Relaxed structures from a DFT study of the gas-phase protolysis MoO2Br2 + CH3C(O)OH → MoO2(CH3C(O)O)Br + HBr

They can include metastable forms and fragments. Learned potentials proposed many of the starting structures.

A free molecule (1 Br, 2 C, 3 H, 1 Mo and 4 O atoms, singlet), relaxed in ωB97X-D3(BJ):
11
pbc="F F F"
Mo 1.583 0.189 1.075
Br 1.204 1.367 3.15
C -1.655 -0.284 -1.268
H -2.574 -0.331 -0.67
H -1.538 -1.173 -1.899
H -1.707 0.604 -1.918
C -0.471 -0.124 -0.377
O -0.53 0.477 0.744
O 0.685 -0.555 -0.698
O 2.251 -1.254 1.548
O 2.753 1.083 0.313

The reactants' complex (2 Br, 2 C, 4 H, 1 Mo and 4 O atoms, singlet), relaxed in ωB97X-D3(BJ):
13
pbc="F F F"
Mo 2.268 0.622 -0.409
Br 1.08 2.696 0.041
Br 1.757 -0.996 -2.207
O 3.578 1.28 -1.179
O 2.919 -0.08 0.939
C -2.059 -0.386 1.099
H -2.865 -1.076 0.822
H -1.67 -0.605 2.101
H -2.459 0.641 1.1
C -0.941 -0.429 0.105
O 0.219 -0.173 0.408
O -1.314 -0.728 -1.126
H -0.514 -0.766 -1.696
